Simulation summary

Formula; Symmetry; System; Functional; Remark; Calculated E_gap [eV]; measured
CaGeO₃ perovskite; Pnma, #62; -0.75% biaxial strain in the (100) plane; evGW0@PBEsol; -; 4.52; -
Ti₂Ru₆B; Fm-3m, #225; -; HSE; -; 0.00; -
CdGaSbTe; R3m, #160; +0.75% biaxial strain in the (0001) plane; B3PW91; -; 0.78; -
LuAs₂O₄Cl; P4/mmm, #123; -; HSE; -; 1.37; -
CuAl₂AsS₂; I-4m2, #119; on the lattice of CuAl2AsSe2; DFT-LDA; -; 0.67; -
La6AsP3Se2; C2; +0.8% biaxial strain in the (100) plane; r²SCAN+SOC; -; 0.00; -
CaY2F8; C2/m; -; r²SCAN; -; 7.85; -
InGa₂P₃; P3m1, #156; -1.6% biaxial strain in the (0001) plane; DD-PBE0; -; 1.59; -
K₂LiYI₆; R3, #146; -; DD-RSH-CAM; -; 5.64; -
PbZn₃Se₂Te₂; Cm, #8; on the lattice of CdZn3Se2Te2; HSE; -; 1.40; -
ordered GaAs₀.₅Sb₀.₅; P3m1, #156; -; TASK; doubtful: so small a gap may close between the k-points; 0.05; GaAs0.5Sb0.5 (alloy, F-43m): band gap = 0.81 eV
SnS₂; Fd-3m, #227; -; DFT-LDA; -; 0.90; SnS2 (P-3m1): band gap = 2.2 eV (298 K, direct)
CGe₂Si₅; P3m1, #156; -; HSE; -; 0.00; -
ZnSiPSb; Cc, #9; -1.5% biaxial strain in the (001) plane; HISS+SOC; -; 1.67; -
Ba2InAsO6; Fm-3m; -; HSE; -; 1.77; -
Al₄N₃P; Pm, #6; -; r²SCAN0; -; 2.46; -
LuBrI₂; P2₁/m, #11; +1.5% biaxial strain in the (010) plane; PBEsol+D3; -; 2.37; -
ordered Cd₀.₅Hg₀.₅Se₀.₂₅S₀.₅Te₀.₂₅; Pm, #6; -; N12; -; 0.00; -
ordered Sc₀.₄In₀.₆N; Imm2, #44; -; TPSSh; -; 1.53; -
GaAl₅PAs₅; P3m1, #156; +2.4% biaxial strain in the (0001) plane, other dimensions held; evGW0@r²SCAN; -; 2.07; -
Hg₂AsI₂; P-1, #2; -; HSE06+D3(BJ); -; 2.28; -
La₂Ni₂Zn; Immm, #71; -; HSE; -; 0.00; -
MgCdSnS₃; P3m1, #156; +1% biaxial strain in the (11-20) plane; r²SCAN; -; 0.93; -
ScPdAg; Fmm2, #42; -; HSE; -; 0.00; -